DFT results

compound & symmetry & system & functional & result \\
\hline
Ni2Pt2Al & C2/m, monoclinic & - & GGA-PBEsol & formation energy -0.47 eV per atom \\
PbGe7 & P-4m2, tetragonal & - & LDA (VWN) & calculated band gap 0.00 eV \\
Ca8Cu3Ag & P422, tetragonal & - & PET-MAD-S 1.6 (machine-learned potential) & shear modulus (Hill average) 13.34 GPa; Young's modulus (Hill average) 34.87 GPa; elastic constant C11 52.43 GPa; elastic constant C12 21.35 GPa; elastic constant C13 19.17 GPa; elastic constant C33 47.98 GPa \\
CdZn3S3Te & P3m1, trigonal & ε_[1-100] = +1.5%, uniaxial & r²SCAN & lowest optical phonon at the zone centre (negative if imaginary) 39.30 cm⁻¹ \\